Simulation summary

Task: estimate the DD-PBE0 result for an O vacancy in amorphous In-Ga-Zn oxide (In:Ga:Zn = 3:2:1) (mean over sites) (remark: a learned potential made the glass; not checked against measurements; some of its traps are shallow in r2SCAN, and may ionise in a larger cell).
Answer: (2+/0) level's depth below the conduction band minimum 0.09 eV, CTL (+2/0) depth from the CBM, including any downhill hop at each charge -0.10 eV and EC − ε(+2/0), both charge states at one site 0.24 eV

Q: What does PBEsol ΔSCF on r²SCAN+rVV10 geometries give for an S atom (bonded to H and C, and to Hf of the surface) of intact adsorbed PhSH on amorphous HfO₂ surface at a coverage of 6.7 OH per nm² (surface coverage 0.84 nm⁻²) (remark: not checked against measurements; one small patch, and a learned potential made the glass)?
A: The core-level S 2p3/2 binding-energy shift (relative to S bonded to H and C in gaseous PhSH) is -0.79 eV.